Hf2S (P63/mmc, no. 194), antimony incorporated on the hafnium sublattice, 1 in 16 | optPBE-vdW | density of states within about 0.4 eV of the Fermi level: 0.494 states/eV per atom
Al3P2As (P21, no. 4), silicon incorporated on the phosphorus sublattice (site 2 of 2), 1 in 16 | DD-RSH-CAM | theoretical widest gap near the Fermi level: 1.712 eV | net spin moment of the cell: 1 μB | largest spin moment on one atom: 0.139 μB
Fe3As (P63/mmc, no. 194) | MACE-MPA-0 (machine-learned potential) | bulk modulus: 118 GPa
Cs2TcBr4I2(100) (I4/mmm, no. 139), 7.8 Å film | HSE06 hybrid DFT | density of states within about 0.2 eV of the Fermi level: 0.544 states/eV per atom
Sc3Fe8Ga (R3m) | OFR2 (remark: doubtful: it includes the strain energy of another functional's geometry) | energy of formation: -0.21 eV per atom
Pd7Ag2(11-20) (P-31m, no. 162), 9.6 Å film | HSE06 hybrid DFT (remark: doubtful: it includes the strain energy of another functional's geometry) | surface energy: 1.33 J/m²
Nb3V(110) (Fm-3m, no. 225), 4.5 Å film | DFT (PBEsol) | surface energy: 2.35 J/m²
Ti2Pd2In, (100) film, about 11 Å thick (on the ordered crystal's own axes), with Cu for the outermost Pd | r2SCAN meta-GGA (remark: doubtful: the cells may be in different spin or electronic states, so their differences needn't come from the stated change) | work function: 3.72 eV